r²SCAN-D4//ωB97X-D3(BJ) run on gas-phase electron-impact dissociative ionization e + HfHCl3 → HfCl3⁺ + H + 2e (remark: not checked against measurements) finished: thermodynamic threshold (T = 0 K) = 10.94 eV
r²SCAN with HSE06 band edges run on InN, N-site H (remark: a further charge may be stable; this method missed its lab check) finished: highest thermodynamically stable charge state = 2 e, lowest stable charge state q = 0.00 e
harmonic transition-state theory on RPBE//rev-vdW-DF2 run on the reaction CCC* → C2* + C* on Co/Si-terminated CoSi(100) finished: decadic logarithm of the forward rate coefficient in s⁻¹ at 200 °C = 0.1, decadic logarithm of the forward rate coefficient in s⁻¹ at 300 °C = 2.4, decadic logarithm of the forward rate coefficient in s⁻¹ at 400 °C = 4.0
DFT (r2SCAN) run on wurtzite AlN (P63mc), interstitial As, charge -1 (remark: rough, as an atom is too loosely held to be harmonic) finished: on-site spring constant k_min of arsenic in the most compliant direction = 6.9 eV/Å², As self-force constant in the principal direction of intermediate stiffness = 27.4 eV/Å², on-site spring constant k_max of arsenic in the direction of greatest stiffness = 33.6 eV/Å²